DFT results

Q: What does PBEsol give for Y2ZnCo3 (R-3m)?
A: The ρ_calc is 7.652 g/cc, the ⟨dNN⟩ is 2.647 angstrom, the a is 5.103 angstrom, the unit cell dimension c is 12.12 angstrom and the average Co-site bond length (6 nearest neighbors) is 2.534 angstrom.

Task: estimate the r2SCAN+rVV10 result for trigonal GeSn3S7Se (#156).
Answer: ρ_calc 4.473 g/cc, ⟨dNN⟩ 2.548 angstrom, a 3.623 angstrom, unit cell dimension c 23.91 angstrom and average Ge-site bond length (6 nearest neighbors) 2.477 angstrom